Calculations on Pb12S10TeSe (space group C2/m) with DFT (PBEsol) yield an energy of mixing ΔE_mix (reference states: Pb6S5Te and Pb6S5Se, both in space group C2/m) of 0.401 meV atom⁻¹.